formula; case; method; remark; result
dicobalt hexacarbonyl tert-butylacetylene adsorbed on amorphous SiO2 with 4.1 Si-CH3 per nm²; coverage 0.69 per nm², intact; r²SCAN+rVV10; one small patch, and a learned potential made the glass; "distortion energy of the surface on adsorption 0.02 eV; adsorbate distortion energy 0.01 eV; interaction energy between the distorted adsorbate and distorted surface -0.72 eV; E_c^nl contribution to E_ads -0.51 eV"
WOCl4/Si(100) adsorption system, bare p(2×2) substrate with buckled dimers; molecular adsorption, coverage 0.85 nm⁻²; r²SCAN+rVV10; "the program warned about an electronic state; not fully relaxed; at best metastable, as a reacted form is lower in r2SCAN+rVV10"; "distortion energy of the surface on adsorption 1.19 eV; adsorbate distortion energy 1.58 eV; interaction energy between the distorted adsorbate and distorted surface -5.40 eV; E_c^nl contribution to E_ads -0.50 eV; change in vibrational zero-point energy (ZPE) due to adsorption 0.00 eV; highest-frequency harmonic mode of the adsorbate 852 1/cm"
AlMe3 adsorbed on aminated monoclinic HfO2(001), with 3.8 bridging NH2 and 3.8 bridging OH per nm²; coverage 0.95 per nm², intact; r²SCAN+rVV10; the surface is metastable, as it has a lower form; "distortion energy of the surface on adsorption 0.26 eV; adsorbate distortion energy 0.61 eV; interaction energy between the distorted adsorbate and distorted surface -2.50 eV; E_c^nl contribution to E_ads -0.44 eV"